According to r2SCAN+rVV10, Ag3SnCl8 [No. 21] has a theoretical band gap with spin-orbit coupling of 0.00 eV.